First-principles data

Crystal & Space group & Method & Remark & Mixing energy relative to SnGe and SnSi in the I-4m2 structure [meV per atom] \\
\hline
GeSi2Sn3 & I-4m2, #119 & optB86b-vdW & doubtful: it includes the strain energy of another functional's geometry & 13.45 \\